Simulation summary

Within HSE06, Ag3In(IO3)6 (space group P-1) is found to have a calculated least direct gap of 3.70 eV, a calculated band gap with spin-orbit coupling of 3.60 eV and a calculated least direct gap with spin-orbit coupling of 3.60 eV.

C10H8Br2CdCl2N2 (space group P21/c) was studied in r²SCAN+rVV10 shifted to the HSE06 gap, where its refractive index at long wavelengths equals 1.82, its electronic permittivity equals 3.32, its refractive index at 589 nm equals 1.87, its birefringence at long wavelengths equals 0.299, its birefringence at 589 nm equals 0.330 and its Abbe number equals 26.

Ag2Al3 (space group P-1) was studied in r2SCAN, where its mean Bader charge (Ag) equals -0.76 e and its mean Bader charge (Al) equals 0.51 e.

Within r²SCAN+rVV10, Y4AgTe2Se (space group P2/m) is found to have a volume of 27.0 Å³/atom.